Calculated properties

ScPt2Ni [P4/mmm, No. 123] by DFT-PBEsol -> formation energy from the elements -0.89 eV/atom
Na2Ga2SeTe3 [C2, No. 5] by DFT (LDA) -> formation energy from the elements -0.61 eV/atom
Hf2NbAu [P4/mmm, No. 123] by TM -> formation energy from the elements -0.26 eV/atom
In2GaAlO6 [P-6m2, No. 187] by DFT-r2SCAN -> formation energy from the elements -2.29 eV/atom
Li2ZnSi [F-43m, No. 216] by DFT (LDA) -> formation energy from the elements -0.32 eV/atom
BiGaO3 [Cm] by r²SCAN+D3(BJ)-ATM -> formation energy from the elements -1.71 eV/atom
InGa5Te4 [Cm, No. 8] by DFT-PBEsol -> formation energy from the elements -0.17 eV/atom
Ti3ReAu2 [P4/mmm, No. 123] by r²SCAN+rVV10 -> formation energy from the elements -0.49 eV/atom
GaAl3As4 [P2/m, No. 10] by DFT (LDA) (remark: doubtful: it includes the strain energy of another functional's geometry) -> formation energy from the elements -0.20 eV/atom
RbSnInCl6 [P312, No. 149] by DFT-HSE06 -> formation energy from the elements -1.39 eV/atom
Fr2AgBiCl6 [Fm-3m, No. 225] by optB88-vdW -> formation energy from the elements -1.56 eV/atom
AuNi [Pm-3m] by OFR2 -> formation energy from the elements 0.12 eV/atom
Ta3VW2C3 [P3m1, No. 156] by DFT-HSE06 -> formation energy from the elements -0.48 eV/atom
Rh4NiIrAl6 [I4/mmm, No. 139] by TPSS (remark: doubtful: it includes the strain energy of another functional's geometry) -> formation energy from the elements -0.98 eV/atom
Ba2LuWO6 [C2/m, No. 12] by DFT-HSE06 -> formation energy from the elements -2.90 eV/atom
CoNi2Al3 [P4/mmm] by DFT-r2SCAN -> formation energy from the elements -0.64 eV/atom
ZrSi5C4Ge2 [P3m1] by DFT-HSE06 -> formation energy from the elements 0.18 eV/atom
Ga4AlInAs2Sb4 [C2, No. 5] by DFT-PBEsol -> formation energy from the elements -0.15 eV/atom
In2SeS [R3m] by PET-OMAD-S (machine-learned potential) -> formation energy from the elements -0.43 eV/atom
TaW3CN3 [Pmm2, No. 25] by DFT-HSE06 -> formation energy from the elements -0.43 eV/atom
HfPtNiZn [F-43m, No. 216] by DFT-r2SCAN -> formation energy from the elements -0.68 eV/atom
MgPbCdZnTe4 [P2/m] by DFT-r2SCAN -> formation energy from the elements -0.48 eV/atom
Cd3HgSeTe3 [R3m, No. 160] by PET-OMAD-S (machine-learned potential) -> formation energy from the elements -0.34 eV/atom
Ga4NP2Bi [Pmm2] by DFT-PBEsol -> formation energy from the elements -0.08 eV/atom